{"formula": "trigonal HfTaN", "sg": "P3m1", "xc": "r2SCAN", "lowest optical-branch frequency at the BZ center (negative for an imaginary mode) [cm-1]": 109.2, "ρ_ab (phonon-limited, 300 K) [micro-ohm cm]": 24.77, "phonon-limited resistivity along the c axis at 300 K [micro-ohm cm]": 15.33, "λ_ep": 0.241, "electronic mean free path at T = 300 K [nm]": 12.30}
{"formula": "orthorhombic ScZnGaIn", "sg": "Pmmm", "xc": "MACE-MPA-0 (machine-learned potential)", "lowest optical-branch frequency at the BZ center (negative for an imaginary mode) [cm-1]": 82.84}
{"formula": "tetragonal ordered SnS0.5Se0.5", "sg": "I41/amd", "case": "on the lattice of Pb2SSe", "xc": "BEEF-vdW", "lowest optical-branch frequency at the BZ center (negative for an imaginary mode) [cm-1]": -106.3}
{"formula": "tetragonal ordered BaS0.25Se0.75", "sg": "P4/mmm", "xc": "BLYP", "lowest optical-branch frequency at the BZ center (negative for an imaginary mode) [cm-1]": 40.48}